Simulation summary

According to DFT-LDA, HgCd₃Se₂Te₂ (Pmm2) (biaxial ε∥ = -2%, (001) plane) has an energy relative to the unstrained cell of 3.512 meV/atom and a mean in-plane stress, positive in tension of -0.903 GPa.
At the DFT-LDA level, GeSiO4 (C2) (+1.6% biaxial strain in the (001) plane, other dimensions held) shows an energy relative to the unstrained cell of 0.974 meV/atom and a mean in-plane stress, positive in tension of 1.015 GPa.
According to DFT (PBE), K6ZnS4 (P63mc) (+1.5% uniaxial strain along [11-20], other dimensions held) has an energy relative to the unstrained cell of 0.835 meV/atom and a uniaxial stress, positive in tension of 0.587 GPa.
According to r2SCAN meta-GGA, Ir2TlPb2 (P-3m1) (+2.4% uniaxial strain along [0001], other dimensions held) (remark: doubtful: it includes the strain energy of another functional's geometry) has an energy relative to the unstrained cell of -0.777 meV/atom.
At the PET-OMat-S+D3(BJ) (machine-learned potential) level, CuBr-IV (P4/nmm) (+0.75% biaxial strain in the (001) plane) shows an energy relative to the unstrained cell of 0.394 meV/atom and a mean in-plane stress, positive in tension of 0.402 GPa.
At the GFN1-xTB (tight binding) level, zinc-blende AlAs (F-43m) (-4.5% biaxial strain in the (110) plane, other dimensions held) shows an energy relative to the unstrained cell of 48.74 meV/atom and a mean in-plane stress, positive in tension of -8.832 GPa.
At the DFT (PBEsol) level, ordered Si₀.₅Sn₀.₅ (R-3m) (biaxial ε∥ = -1%, (11-20) plane) shows an energy relative to the unstrained cell of 2.241 meV/atom and a mean in-plane stress, positive in tension of -1.343 GPa.
At the PET-OMat-S (machine-learned potential) level, Ga₂ZnTi (P4/mmm) (uniaxial [001] strain of +0.5%) shows an energy relative to the unstrained cell of 0.181 meV/atom and a uniaxial stress, positive in tension of 0.759 GPa.